When the (10-10)-plane 180° domain wall of wz-ZnSe (the zigzag inversion boundary IDB*, at +3% biaxial strain across the polar axis) is calculated with r2SCAN+rVV10 (remark: this method missed its lab check), the wall-normal expansion is 9 pm.

When the (21-30)-plane 180° domain wall of wz-CuI (an IDB* with a kink every 2½ cells, whose step moves those kinks, at +3% biaxial strain across the polar axis) is calculated with r2SCAN+rVV10 (remark: this method missed its lab check), the wall-normal expansion is -6 pm.

We ran r2SCAN+rVV10 on the (31-40)-plane 180° domain wall of wz-BN (an IDB* with a kink every 3½ cells, whose step moves those kinks, at +2% biaxial strain across the polar axis) (remark: this method missed its lab check) and found that its wall-normal expansion is 3 pm.

We ran r2SCAN+rVV10 on the (10-10)-plane 180° domain wall of wz-ZnO (the zigzag inversion boundary IDB*, at -1% biaxial strain across the polar axis) (remark: this method missed its lab check) and found that its wall-normal expansion is 7 pm.

When the (10-10)-plane 180° domain wall of wz-GaN (the zigzag inversion boundary IDB*, at +5% biaxial strain across the polar axis) is calculated with r2SCAN+rVV10 (remark: this method missed its lab check), the wall-normal expansion is 6 pm.